amorphous SiO2 with 4.1 OH per nm², tris(tert-butoxy)(hydroxy)silane adsorbed, 1.45 nm² cell
functional: optB88-vdW//r²SCAN+rVV10
remark: not checked against measurements; one patch of a glass that a learned potential made; the slab has a lower form
molecular adsorption energy (negative if bound): -1.87 eV